DFT results

We ran PBE0-D3(BJ)//ωB97X-D3(BJ) on gaseous WF4⁻ (doublet, anion of: tungsten tetrafluoride) and found that its ΔE_elec (quartet − doublet) is 0.05 eV.